Task: estimate the HSE06//r²SCAN+rVV10 result for the removal of one surface atom as TiCl4(g) on TiO₂-terminated tetragonal SrTiO₃ (001), originally clean, after adsorbing 7.4 HCl per square nanometre (A = 1.21 nm² per surface cell) (remark: not checked against measurements; a rebuilt layer, which a real surface needn't reach; an upper bound).
Answer: ΔE_removal at the most favorable site found, with any ligands drawn from the surface 3.97 eV

Q: What does ωB97M-V/SMD//B3LYP-D4 give for Si-N bond cleavage in SiF₃-N(SiH₃)₂ (silicon nitride cluster model) by H₂O₂ in water, O-O bond of H₂O₂ retained (explicit solvation by 3 further H2O, 1 mol dm⁻³ etchant, by an associative mechanism) (remark: this method missed its lab check; the change with temperature is unreliable; ωB97M-V's Si-N barriers are far below those from measured etch rates)?
A: The Δ‡G at 80 °C (greatest increase from the reactants or any preceding local minimum) is 60.4 kJ/mol and the decadic logarithm of the Eyring–Polanyi rate per bond in s⁻¹ at 80 °C with etchant at 1 mol dm⁻³ is 3.9.

Q: What does ωB97M-V//ωB97X-D3(BJ) give for the metathesis reaction WBr₅ + Al(C₂H₅)₃ → W(C₂H₅)Br₄ + Al(C₂H₅)₂Br in the gas phase (remark: not checked against measurements; strong spin-orbit coupling is left out)?
A: The ΔrH(298 K) is -100.9 kJ/mol, the ΔG_rxn (100 °C, 1 bar) is -98.3 kJ/mol, the ΔG_rxn (200 °C, 1 bar) is -98.3 kJ/mol, the ΔG_rxn (300 °C, 1 bar) is -98.4 kJ/mol and the ΔG_rxn (400 °C, 1 bar) is -98.6 kJ/mol.

Task: estimate the PBEsol ΔSCF on r²SCAN geometries result for Niᵢ in cubic gallium arsenide (charge 0, atom: As with 1 Ni at 2.39 Å and 4 Ga at 2.44 to 2.52 Å, 2.4 Å from the defect) (remark: such values missed their lab check; one k-point can split like atoms by about 0.3 eV).
Answer: change in arsenic 3d binding energy from its perfect-crystal value -0.04 eV

Q: What does r2SCAN give for an In atom (neighbours O at 2.10, 2.11, 2.23 and 2.51 Å; H at 1.79 Å; nearest metal In at 3.30 Å; 1.79 Å from the defect) at interstitial H (charge -1; as H on metal; nearest metals In at 1.8 Å, Ga at 2.3 Å, In at 2.9 Å, In at 2.9 Å and In at 3.7 Å) in amorphous In-Ga-Zn oxide (In:Ga:Zn = 10:1:1) (remark: such values missed their lab check, which had only other elements; a learned potential made the glass; usually not the lowest form at this charge)?
A: The C_Q (e²qQ/h) of ¹¹⁵In is -345 MHz and the quadrupolar asymmetry is 0.71.

Q: What does r²SCAN+rVV10 on rescaled r²SCAN geometries give for F bound to the C vacancy in CNTi₂ in I4₁/amd (F with 6 Ti neighbours, one N atom relocated onto the C sublattice, energy includes vacancy creation, F sourced from HF with H₂ evolved, removed C to its pure element) (remark: not checked against measurements)?
A: The E_sol (no ZPE) is 0.03 eV and the zero-point-corrected dissolution energy (zero-point term from r²SCAN) is -0.03 eV.

Task: estimate the PBEsol result for the band of the symmetric Si-C stretch of CH3 bonded to Si (one mode per cell) at the reacting site before the step O-SiMe3* + Al2Me6 → O-Al2Me5* + SiMe4 (earlier: SiMe3(NMe2) binds at O-H and loses NMe2 as HNMe2) on hydroxylated α-Al₂O₃(0001) (15.3 bridging OH/nm²) (A_cell = 1.4 nm²) (remark: not checked against measurements; rough, from few k-points).
Answer: infrared intensity per cell, sum of the two in-plane polarizations 45 km/mol

Task: estimate the B2GP-PLYP-D3(BJ)//ωB97X-D3(BJ) result for gaseous VCp(OH) (name: (cyclopentadienyl)(hydroxo)vanadium) (remark: not checked against measurements; the ion is at best metastable).
Answer: adiabatic EA -0.31 eV and vertical photodetachment energy of the anion 0.26 eV

Q: What does DD-RSH-CAM give for Moᵢ in cubic cadmium telluride (remark: a lower state may be missing; a further charge may be stable; this method missed its lab check)?
A: The minimum stable charge q_min is 0.00 e.

Task: estimate the PBEsol (partly with r²SCAN force constants) + T-matrix and Boltzmann transport result for Li_{Si} in 3C-silicon carbide (1 × 10^20 defects per cm^3, each with charge -1 and 2 unpaired electrons, no phonon scattering by free carriers) (remark: the same calculation in r2SCAN missed its lab check on dopants that give free carriers; leaves out scattering by the defect's spin or reorientation; may not be converged in the phonon mesh; rough, as its electronic state depends on the k-points; sensitive to a small gap between the defect's levels).
Answer: κ_lat at 300 K with the defects modeled as pure mass disorder 389 W/(m·K)

Q: What does r²SCAN on HSE06 geometries give for Si_{Hf}-Y_{Hf} in monoclinic hafnia (charge 0, spin 1/2, about C1 symmetry, nucleus: O with 3 Hf at 2.05 to 2.13 Å, 2.72 Å from the atom with the most spin) (remark: a lower, rearranged state exists; in a test radical the isotropic part was over 25% off the all-electron value)?
A: The isotropic ¹⁷O hyperfine constant A_iso is -4.70 MHz and the uniaxial hyperfine constant b of the oxygen-17 nucleus (A∥ = a + 2b) is -3.49 MHz.

Task: estimate the HSE06 on r²SCAN geometries result for an H atom (of a hydroxyl; nearest O at 0.972 and 2.32 Å; its O has Ga at 2.05 Å (which has 5 O), Zn at 2.15 Å (4 O), In at 2.33 Å (5 O)) at interstitial H (charge +1; as a hydroxyl; nearest metals Ga at 2.4 Å, Zn at 2.6 Å, In at 2.7 Å, Ga at 3.2 Å and Zn at 3.3 Å) in low-density a-InGaZnO₄ (ρ = 4.75 g/cm³) (remark: such values missed their lab check, which had only other elements; a learned potential made the glass; includes a lasting rearrangement of the glass).
Answer: ²H NMR quadrupolar coupling parameter C_Q 0.284 MHz and quadrupolar asymmetry 0.03

Q: What does HSE06 give for Se on Si's site next to interstitial Cl in diamond cubic Si in Fd-3m (in its lowest form at each charge)?
A: The V_rel (q = +1, EF = VBM) is 23.0 Å3, the relaxation volume of the defect with charge +1, electron chemical potential at the CBM is 20.2 Å3, the min. slope of formation energy vs. (001) biaxial tensile strain across orientational variants of the defect, q = +1, EF = VBM is -200 meV/%, the maximum dE_f/dε over defect orientations for biaxial tensile strain in the (001) plane, q = +1, EF at the VBM is -165 meV/%, the rate of change of the formation energy with uniaxial-stress tensile strain along [110], q = +1, Fermi energy at the valence band edge, lowest value over orientations is -207 meV/% and the strain coefficient of the formation energy (tension positive) for uniaxial loading along [110] with free lateral relaxation, most positive over orientations, charge +1, Fermi level at EV is 20 meV/%.

Q: What does HSE06 give for Mg_Hf near the a-HfO₂/a-SiO₂ interface (distance to interface 2 = 0.2 Å, in a-SiO₂, O coordination number 7) (remark: one site in one model; shallow levels aren't counted; includes a wider rearrangement of the stack)?
A: The stable charge state at the VBM of amorphous HfO₂ is 0.00 e and the charge state of lowest formation energy at the conduction band minimum of amorphous HfO₂ is -2 e.

Task: estimate the HSE06 on r²SCAN+rVV10 geometries result for a 6-layer stack of WS2 in AbA BcB AbA CaC BcB CaC stacking (sites lettered from the bottom, anions in capitals) (remark: not checked against measurements).
Answer: CBM weight on layer 5 from the bottom 100 % and CBM weight on layer 6 from the bottom 0.00 %

Task: estimate the r2SCAN result for an O atom (bonded to 3 In and 1 Ga at 2.12 to 2.21 Å) in a-In-Ga-O (cation ratio In:Ga = 3:1) (quenched sample no. 6, free of defects) (remark: such values missed their lab check; a learned potential made the glass).
Answer: oxygen-17 quadrupolar coupling C_Q -3.43 MHz and quadrupolar asymmetry 0.46

Task: estimate the RPBE on r²SCAN+rVV10 geometries result for the Mo(110)/w-Al₀.₆₇Sc₀.₃₃N(0001)/Mo(110) capacitor in short circuit (8 cation planes thick, ordered alloy with zigzag chains of the rarer cation, bcc Mo strained to fit the film, abrupt single-domain model, with 1/3 N added for each outermost cation at its top interface) (remark: not checked against measurements; an electrode reconstructed; such voltages were far off in lab checks, mostly with the wrong sign).
Answer: built-in bias from the top-minus-bottom electron barrier difference at zero electric displacement 0.13 V

Task: estimate the HSE06 + one-dimensional multiphonon theory result for Li_{Ga}-Mg_{Ga} in hexagonal gallium nitride (total magnetization (μB): 1 for q = 0, 2 for q = -1, metastable minimum for q = -1) (remark: such values missed their lab check badly, and real capture can be far faster).
Answer: direct MPE electron capture cross section at 300 K (initial charge 0) 4.4e-15 cm², direct MPE electron capture cross section at 150 K (initial charge 0) 1.4e-15 cm², direct MPE electron capture cross section at 450 K (initial charge 0) 6.7e-15 cm², electron capture coefficient Cn at 300 K by direct multiphonon capture, initial charge state 0 1.1e-07 cm³/s and local Arrhenius activation energy of the electron-capture cross-section σn at about 300 K, trap charge 0 before capture 0.03 eV

Task: estimate the r2SCAN result for an extra W atom in hydrogenated amorphous silicon nitride (SiN:H) with 20% H (mean over cells' lowest sites) (remark: not checked against measurements; the glass is a bond-switching model; the guest binds to a flaw of the glass in some cells; inside a band).
Answer: (4+/2+) thermodynamic transition level above the valence band edge -0.06 eV

Task: estimate the DD-PBE0 on HSE06 geometries result for C_{O}-Mg_{Zr} in monoclinic zirconium dioxide in P2₁/c (charge +1, spin 1/2, on the O site with 3 Zr at a mean 2.09 Å, about C1 symmetry, nucleus: Zr with 6 O at 2.02 to 2.33 Å and 1 C at 2.36 Å, 2.36 Å from the atom with the most spin) (remark: this charge is never the stable one).
Answer: ⁹¹Zr nuclear quadrupole coupling constant (NQCC) 35.3 MHz and atomic spin population (Voronoi partitioning) 0.095 electrons

Task: estimate the transition-state theory on RPBE with r²SCAN+rVV10's prefactor result for a single Ni adatom on bare ZrN(100) (remark: the same calculation in r2SCAN+rVV10 missed its lab check on barriers; the program warned about an electronic state).
Answer: jump rate per path along the easiest diffusion direction at 25 °C 6100 s⁻¹, jump rate per path along the easiest diffusion direction at 100 °C 310000 s⁻¹, jump rate per path along the easiest diffusion direction at 250 °C 2.7e+07 s⁻¹ and jump rate per path along the easiest diffusion direction at 400 °C 3.2e+08 s⁻¹

Task: estimate the r2SCAN result for a Zn atom (bonded to 3 O and 1 H; to 4 O without the defect; 1.72 Å from the defect) at an O vacancy holding one H (charge -1; as H on metal; the missing O was bonded to 2 Ga and 1 Zn; nearest metals Ga at 1.2 Å, Ga at 1.8 Å, Zn at 2.1 Å, Ga at 3.4 Å and Ga at 3.7 Å) in a-Ga-Zn-O (cation ratio Ga:Zn = 1:1) (remark: such values missed their lab check; a learned potential made the glass; metals trap two of the electrons).
Answer: ⁶⁷Zn NQCC (C_Q) 15.8 MHz and quadrupolar asymmetry 0.16

Q: What does HISS + transition-state theory with a kT/h prefactor give for a regular Si-Ge bond near the interface of SiO2 on Ge(001) (0.2 Å into the amorphous SiO2 from interface 2, total charge +1, reaction: Si-H-Ge → Si-Ge + H on a nearby anion) (remark: one path at one site in one model; an end point may not be fully relaxed; more than one step, with one saddle converged; not checked against measurements)?
A: The log10 of the ZPE-corrected forward rate constant in s⁻¹ at 125 °C is -2.7 and the log10 of the ZPE-corrected forward rate constant in s⁻¹ at 400 °C is 3.9.

Q: What does B2GP-PLYP-D3(BJ)//ωB97X-D3(BJ) give for the gas-phase dissociative electron attachment e⁻ + As(iPr)3 → As(iPr)2⁻ + iPr (remark: not checked against measurements)?
A: The reaction threshold energy from thermochemistry at 0 K is 1.51 eV.